{"formula": "4H-SiC (0001) surface with all dangling bonds capped by H", "case": "neutral S atom on C's site, A = 0.98 nm² per surface cell", "xc": "r2SCAN+rVV10", "average bond length between S in the second atomic layer and its host neighbors [Å]": 2.30, "mean length of the S atom's bonds to the host (in the fourth atomic layer) [Å]": 2.25, "mean distance from sulfur in the sixth atomic layer to its bonded host neighbours [Å]": 2.24}